Compound	Space group	System	Method	Result
ordered Mg0.5Zn0.5La(110) surface	Fm-3m, cubic	5.4 Å thin film	HSE	density of states within about 0.2 eV of the Fermi energy 1.098 states/eV per atom
NbTa3C(110) surface	C2/m, monoclinic	12.5 Å thin film	r²SCAN	workfunction 3.5 eV